With r2SCAN+rVV10, we obtain for Rh_1 on clean IrO2(110) (without surface reaction) (remark: this method missed its lab check; the thin slab distorts) a binding energy against the free atom (positive if bound) of 3.96 eV.
Calculations on a single Sb adatom on bare wurtzite ZnO(10-10) (unreacted with the surface) with DFT (PBEsol) (remark: the same calculation in r2SCAN+rVV10 missed its lab check) yield a binding energy against the free atom (positive if bound) of 1.85 eV.